Formula  Space group  Theory  Remark  Result
VZr2N3  I4/mmm  DFT-LDA  not the ground state; doubtful  volume 11 Å³ per atom
α-Sn  Fd-3m  DFT (r2SCAN)  -  density of states within about 0.2 eV of the Fermi energy 0.032 states/eV per atom
delta-TiH₂  Fm3̄m, No. 225  DFT (PBEsol)  -  density of states within about 0.2 eV of the Fermi energy 0.564 states/eV per atom; average electron speed at the Fermi level 1.942 10⁵ m/s
MoWB  P3m1, No. 156  DFT (PBEsol)  -  elastic constant C13 188.3 GPa; elastic constant C33 529.2 GPa; elastic constant C44 171.6 GPa; polarization-averaged intraband plasma energy 5.477 eV; unscreened plasma energy in the basal plane 4.947 eV; ωp ∥ c 6.407 eV